Calculated properties

Calculations on Bi6TeO12 (space group R-3) with r2SCAN yield a net moment of 0.00 μB per atom.

Calculations on the (10-13) surface of Ca9In3O2 (space group P-3m1) with r2SCAN yield a work function of 2.78 eV.

Calculations on Nb<sub>2</sub>TiCoO<sub>8</sub> (space group C2, no. 5) with r2SCAN+U (remark: without LO-TO splitting) yield a top optical phonon of 827 cm⁻¹.

With r2SCAN+rVV10, we obtain for the (102) surface of PbTe3 (space group P4/mmm) a surface energy of 0.30 J/m².

With r2SCAN with independent particles and G0W0's gap, at 589 nm, we obtain for TaDyN<sub>2</sub>Se (space group P3m1, no. 156) (remark: 4f levels left out) a birefringence at 589 nm, if that lies below the direct gap of 0.134 and a refractive index at 589 nm, if that lies below the direct gap of 3.26.

Calculations on NbCsO<sub>2</sub>F<sub>2</sub> (space group Amm2, no. 38) with r2SCAN yield a volume of 17.3 Å³ per atom.

Calculations on Au<sub>2</sub>Cu<sub>3</sub>K (space group P6/mmm, no. 191) with r2SCAN, from the optical spectrum yield a plasma energy of the free electrons of 5.06 eV.

With r2SCAN, we obtain for the (001) surface plane of Pt<sub>4</sub>TaHf (space group Amm2, no. 38) a surface energy of 1.79 J/m².